At the MACE-MPA-0 (machine-learned potential) level, ZrGe2WO8 (#35) shows a volume of 11.2 Å³ per atom.

At the PBEsol level, IrRhCo2 (Cm) (-2% uniaxial strain along [010]) shows a volume of 12.0 Å³ per atom.